DFT-r2SCAN run on monoclinic NiB2O4 in C2/c finished: density = 4.48 g/cm^3, energy relative to competing phases = -9 meV per atom, atomization energy per atom = 6.22 eV/atom
DFT-PBE run on TiW2SiB4 in Pmmm finished: density = 10.15 g/cm^3, energy relative to competing phases = 111 meV per atom, atomization energy per atom = 6.96 eV/atom, DOS at the Fermi level = 0.21 per eV per atom
DFT-PBE run on V6SiP in Pm-3 finished: density = 5.98 g/cm^3, energy relative to competing phases = 11 meV per atom, atomization energy per atom = 5.60 eV/atom, DOS at the Fermi level = 1.25 per eV per atom
DFT-r2SCAN run on LiRhGe in P4/nmm finished: density = 6.03 g/cm^3, energy relative to competing phases = -15 meV per atom, DOS at the Fermi level = 0.21 per eV per atom
r2SCAN+U run on rhombohedral Mo2O3 in R-3c finished: density = 6.62 g/cm^3, energy relative to competing phases = -79 meV per atom
r2SCAN+rVV10 run on TiOF in P4/mmm finished: density = 4.31 g/cm^3, atomization energy per atom = 6.31 eV/atom, DOS at the Fermi level = 0.388 per eV per atom; vs measured: TiOF (rutile, P42/mnm): density = 4.22 g/cm³ (X-ray density, X-ray cell)
DFT-r2SCAN run on TiVFeSb in F-43m finished: density = 7.48 g/cm^3, energy relative to competing phases = 272 meV per atom, atomization energy per atom = 4.22 eV/atom, DOS at the Fermi level = 0.54 per eV per atom
r2SCAN+rVV10 run on monoclinic Na2GeN2 in C2/c finished: density = 3.58 g/cm^3, atomization energy per atom = 3.48 eV/atom
r2SCAN+rVV10 run on monoclinic CsMgFeP2 in P21/c finished: density = 3.68 g/cm^3, energy relative to competing phases = 98 meV per atom, atomization energy per atom = 3.50 eV/atom
DFT-r2SCAN run on L12 TiPt3 finished: density = 17.44 g/cm^3, energy relative to competing phases = -63 meV per atom, atomization energy per atom = 6.35 eV/atom, DOS at the Fermi level = 0.25 per eV per atom
DFT-r2SCAN run on hexagonal La2Ni2I in P-6m2 finished: density = 6.64 g/cm^3, atomization energy per atom = 4.46 eV/atom, DOS at the Fermi level = 0.89 per eV per atom
DFT-r2SCAN run on orthorhombic Mn3FeSnSb in Pmm2 finished: density = 7.15 g/cm^3, energy relative to competing phases = 53 meV per atom, atomization energy per atom = 3.41 eV/atom, DOS at the Fermi level = 0.33 per eV per atom